Compound & Space group & Functional & Maximum atom-resolved spin moment [Bohr magnetons] \\
\hline
Rb2MgMnF6 & Fm-3m & GGA-PBEsol & 4.359 \\